DFT results

Compound	Symmetry	Case	Method	Remark	Result
trigonal YScAu2Ga2	P-3m1	197Au Mössbauer parameters	DFT (r2SCAN)	-	gold quadrupole splitting Δ 2.68 mm/s; electric field gradient Vzz at Au 25.2 ×10²¹ V/m²; (Vxx − Vyy)/Vzz at the Au site 0.00
Y4Ag2AuAl	R-3m	197Au Mössbauer spectrum	DFT (r2SCAN)	-	gold quadrupole splitting Δ 0.50 mm/s; electric field gradient Vzz at Au 4.73 ×10²¹ V/m²; (Vxx − Vyy)/Vzz at the Au site 0.00
monoclinic UOBr2	Cm	-	r²SCAN+rVV10	-	energy of exfoliation 14.9 meV/Å²; E_exf 49 meV/atom; IE (monolayer) 5.82 eV; single-layer electron affinity 5.21 eV; M_tot (monolayer) 2 μB per formula unit
tetragonal Zr2IrPt3Si4	P-4m2	-	DFT (r2SCAN)	-	electric field gradient Vzz at Ir -15.1 ×10²¹ V/m²; (Vxx − Vyy)/Vzz at the Ir site 0.00
orthorhombic W2OsB2	Pnnm	189Os Mössbauer parameters	DFT (r2SCAN)	-	isomer shift δ at the Os site referred to the iridium-189 source 0.00 mm/s; Os Mössbauer quadrupole coupling constant e²qQ 12.98 mm/s; electric field gradient Vzz at Os 18.2 ×10²¹ V/m²; (Vxx − Vyy)/Vzz at the Os site 0.58
LaO	I-43m	-	r²SCAN+rVV10	-	cell volume per atom 25.8 Å3/atom
monoclinic perovskite bismuth scandium oxide	-	substitutional zirconium impurity at the scandium site, 4e site (0, 0.25, 0.25)	r²SCAN with HSE06 band edges	-	transition level ε(+1/0) measured down from the CBM 0.58 eV
tetragonal BaHfN2	P4/nmm	native hafnium interstitial, optimal growth conditions for forming the defect	r²SCAN with HSE06 band edges	further charges may be stable	ΔEf(q = +3) with the Fermi energy at the VBM -1.57 eV; ΔEf(q = +2) with the Fermi energy at the VBM 0.66 eV
orthorhombic Mn2FeAl	Pmmm	-	r²SCAN+SOC	-	orbital magnetic moment of iron with spins along the a axis 0.048 μ_B; orbital moment μL of Fe for spins parallel to the c axis 0.043 μ_B
orthorhombic MgZrPt	Pnma	-	DFT (r2SCAN)	-	electric field gradient Vzz at Pt 18.2 ×10²¹ V/m²; (Vxx − Vyy)/Vzz at the Pt site 1
monoclinic CoP2O6 (cobalt(II) metaphosphate)	C2/c	for T = 600 K	r²SCAN+U	-	Γ_4ph as a percentage of Γ_total for heat-carrying phonons 30; percentage contribution of tunneling to thermal conductivity 45
hexagonal LiTaO2	P6_3/mmc	-	r²SCAN+SOC	-	intrinsic S at T = 900 K (DOS scattering model) 1017 μV/K
tetragonal CrCoPt2	I4/mmm	-	DFT (r2SCAN)	-	highest nuclear quadrupole resonance frequency of cobalt 7.94 MHz; electric field gradient Vzz at Pt 5.72 ×10²¹ V/m²; (Vxx − Vyy)/Vzz at the Pt site 0.36
Ba7SeS5	Cmcm	-	r²SCAN+rVV10	-	shortest Ba–S distance 3.07 angstrom; shortest Ba–Se distance 3.34 angstrom
monoclinic ordered Ga0.75Al0.25N	Cm	-	DFT (r2SCAN)	-	RI for light linearly polarised in the direction θ = 62° (from z), φ = 0° (from x) 2.277
tetragonal Zr3Mn2Pt	P4/mmm	-	DFT (r2SCAN)	-	antiferromagnetic ordering temperature 929 K; magnetic ordering temperature in the mean-field approximation 1390 K; TCW 1370 K; total magnon bandwidth W_mag 472 meV
trigonal ordered AgIn0.5Ga0.5O2	P-3m1	substitutional magnesium impurity at the indium site, chemical potentials set by the host's decomposition products	r²SCAN with HSE06 band edges	-	formation energy with the Fermi level at midgap 0.36 eV
pseudowollastonite-type BaGeO3	C2/c	F on O's site, site 8f at 0.22 0.41 0.39, in the growth that favours it most	r²SCAN with HSE06 band edges	-	formation energy with the Fermi level at midgap 0.37 eV
tetragonal Tb3Al2	P4_2/mnm	-	DFT (r2SCAN)	-	electric field gradient Vzz at Al 1.35 ×10²¹ V/m²; (Vxx − Vyy)/Vzz at the Al site 0.70; Al quadrupolar coupling constant CQ (absolute value) 4.78 MHz; highest nuclear quadrupole resonance frequency of aluminum 1.33 MHz
α-hydrogen iodate	-	-	r²SCAN+rVV10	-	square root of the per-axis mean-square displacement (MSD) of H at 298 K 0.169 angstrom; square root of the per-axis mean-square displacement (MSD) of I at 298 K 0.091 angstrom; square root of the per-axis mean-square displacement (MSD) of O at 298 K 0.116 angstrom
Nb2SiTe4	P21/c	F on Te's site, site 4e at 0.38 0.52 0.62	hybrid DFT (HSE06)	-	transition level ε(0/-1) measured from the VBM 0.29 eV; transition level ε(0/-1) measured down from the CBM 0.09 eV
orthorhombic BaAu2SnS4	C222_1	p-type conduction	r²SCAN+SOC	The undoped crystal's own electrons and holes change the coefficient by 10 μV/K or more up to 10¹⁸ per cm³ at 900 K, and the second set's often at heavier doping and lower temperature too. Those values hang on the gap, and on giving electrons and holes the same relaxation time. r2SCAN usually makes a gap too narrow. HSE06 gives these bands a gap of 1.40 eV	Seebeck coefficient α for a doping density of 1e+21/cm³ at 600 K 33 μV/K
tetragonal CaIrCuSi2	I-4m2	193Ir Mössbauer parameters	DFT (r2SCAN)	-	iridium quadrupole splitting Δ -2.06 mm/s; electric field gradient Vzz at Ir -13.4 ×10²¹ V/m²; (Vxx − Vyy)/Vzz at the Ir site 0.00
monoclinic MnCoSi2	P2_1	-	r²SCAN+SOC	-	magnetocrystalline anisotropy constant 0.29 MJ/m³; magnetocrystalline anisotropy energy 0.080 meV per magnetic atom; magnetocrystalline anisotropy field μ₀H_A 1.3 T; hardness parameter κ 1.12; upper limit of the energy product 58 kJ/m³